Calculations on the (20-25) surface of ScHfMnCo3 (R3m) with r2SCAN+rVV10 yield a surface formation energy of 2.54 J/m^2. With r2SCAN meta-GGA, we obtain for a (010)-oriented surface of La2MgGeO6 (Cc) a surface formation energy of 1.22 J/m^2. With r2SCAN meta-GGA, we obtain for a (331)-oriented surface of Sc6Ru8Ir8Si7 (Fm-3m) a surface formation energy of 2.16 J/m^2. Calculations on the (201) surface of V2Fe4BeSi (P4/mmm) (no spin) with GGA-PBEsol yield a surface formation energy of 3.70 J/m^2. Calculations on the (111) surface of CoNiIr2 (I-4m2) with r2SCAN meta-GGA yield a surface formation energy of 2.57 J/m^2. Calculations on the (11-20) surface of HfTiFe3Ga (R3m) with r2SCAN meta-GGA yield a surface formation energy of 2.32 J/m^2. Calculations on a (001)-oriented surface of MnFe2Ru (P4/mmm) with r2SCAN meta-GGA yield a surface formation energy of 2.48 J/m^2. With r2SCAN+rVV10, we obtain for a (02-21)-oriented surface of Rh2Te6O15 (R-3) a surface formation energy of 0.77 J/m^2. With r2SCAN+rVV10, we obtain for a (301)-oriented surface of orthorhombic BiSbSe3 a surface formation energy of 0.31 J/m^2. Calculations on a (111)-oriented surface of Cs3AgI2 (Cmcm) with r2SCAN meta-GGA yield a surface formation energy of 0.10 J/m^2. With r2SCAN+rVV10, we obtain for a (103)-oriented surface of AgAs3 (I-42d) (remark: perhaps lowered by a distortion) a surface formation energy of 0.50 J/m^2. Calculations on a (11-1)-oriented surface of FeBrCl2 (C2/c) with r2SCAN+U+rVV10 yield a surface formation energy of 0.16 J/m^2. With r2SCAN+rVV10, we obtain for a (221)-oriented surface of CO2 phase I a surface formation energy of 0.14 J/m^2. With r2SCAN+rVV10, we obtain for a (100)-oriented surface of Nb2VTe4 (P21/m) a surface formation energy of 0.68 J/m^2. Calculations on the (11-20) surface of YZn2AlSe5 (R3m) with r2SCAN+rVV10 yield a surface formation energy of 0.59 J/m^2. With r2SCAN+D4, we obtain for a (10-14)-oriented surface of Sb2As2Se3 (R-3m) a surface formation energy of 0.39 J/m^2. With r2SCAN+rVV10, we obtain for a (211)-oriented surface of BaAgCuSiSe4 (I-4) a surface formation energy of 0.54 J/m^2. Calculations on the (110) surface of CuAlSeS (Pna21) with r2SCAN meta-GGA yield a surface formation energy of 0.50 J/m^2. With r2SCAN meta-GGA, we obtain for a (101)-oriented surface of Ag3Mn(NO3)F6 (P1) (remark: may be polar) a surface formation energy of 0.28 J/m^2. Calculations on a (001)-oriented surface of Li15Mn4O(PO4)3P4 (P-42m) with r2SCAN meta-GGA yield a surface formation energy of 0.85 J/m^2. Calculations on the (011) surface of ScTi2N2 (Immm) with r2SCAN meta-GGA yield a surface formation energy of 2.31 J/m^2. Calculations on a (111)-oriented surface of AlSiO2N (Cc) with r2SCAN meta-GGA (remark: may be polar) yield a surface formation energy of 1.26 J/m^2. With r2SCAN+rVV10, we obtain for a (301)-oriented surface of AlAsO4 (I-4) (remark: may be polar) a surface formation energy of 1.34 J/m^2. Calculations on a (10-14)-oriented surface of Nb2Mn3Be (R-3m) (without spin polarization) with GGA-PBEsol yield a surface formation energy of 3.29 J/m^2.